{"compound": "SiO2(101) (α-cristobalite, 4.9 single silanols/nm²)", "system": "reaction O-WF5* + MeOH → O-WF4(OMe)* + HF (co-reactant's ligand exchange; following O-H* + WF6 → O-WF5* + HF; the grafted W is bonded to one O of the surface), 1.63 nm² cell", "method": "transition-state theory on HSE06-D3(BJ)//r2SCAN+rVV10", "remark": "r2SCAN+rVV10 missed its lab check on barriers", "log10 of the first-order rate constant in s⁻¹ for barrier crossing from the adsorbed state at 300 °C": 1.4, "log10 of the first-order rate constant in s⁻¹ for barrier crossing from the adsorbed state at 400 °C": 2.7}